At the MACE-MPA-0 (machine-learned potential) level, InGaN2 (space group P3m1) (-1.5% uniaxial strain along [11-20], other dimensions held) (remark: without LO-TO splitting) shows a highest optical phonon frequency at Γ of 645 1/cm.

According to DFT-PBE, the Ti-Nb compound Ti₇Nb₂ (space group P6̄m2, hexagonal) (+0.8% strain applied along the [0001] axis) has a mean transverse normal strain of -0.189 %.

According to DFT-PBEsol, Pb₂SbNbO₆ (space group Amm2, orthorhombic) (+1.2% biaxial strain parallel to (001)) has a largest Nb–ligand distance in the first coordination shell of 1.938 Å and a strain component in the direction normal to (001) of -2.424 %.

At the revPBE+D3(BJ) level, 2H-AlP shows a mean atomic volume of 20.0 A^3/atom.

According to DFT (LDA), Mo₂Ti₂CN (space group I4̄m2, tetragonal) has a ΔE_f of -0.84 eV per atom.

At the rVV10 level, GeBi₂S₂Te₂ (space group R3m, rhombohedral) (pressurized to 1 GPa) shows a computed E_g (direct) of 0.239 eV.

According to DFT-PBEsol, the strontium calcium hafnium oxide Sr₂CaHf₃O₉ (space group P4/mmm, tetragonal) (remark: doubtful) has a m_h* (harmonic average over directions) of 1.320 m₀.

At the PET-OMat-S (machine-learned potential) level, the lithium palladium iron oxide LiPd₂FeO₄ (space group C2/m, monoclinic) shows a wavenumber of the lowest-lying optical phonon at the Brillouin zone centre (negative if imaginary) of 103.2 1/cm.